Within DFT-r2SCAN, 2H β-gallium(II) selenide (biaxial ε∥ = +2.4%, (0001) plane) is found to have a mean electron mass of 0.11 m_e. As measured, unstrained GaSe (hexagonal, P63/mmc) has an electron mass of 0.5 m_e (in the basal plane).
Within PBEsol+D3, MgCd2Zn3O6 (No. 21) (biaxial ε∥ = -0.5%, (010) plane) is found to have a mean electron mass of 0.12 m_e.
ordered PbS0.25Se0.75 (No. 25) was studied in rev-vdW-DF2 (remark: doubtful), where its mean electron mass equals 0.14 m_e.
In2AlN3 (P-3m1) was studied in DFT-PBEsol, where its mean electron mass equals 0.14 m_e.